Calculated properties

DFT (r2SCAN) run on Al2VO4 (Imma, No. 74) finished: bulk modulus B0 = 218 GPa
DFT (r2SCAN) run on Tl10Sr9O14(20-1) surface (C2/m, No. 12) finished: ionization energy = 5.29 eV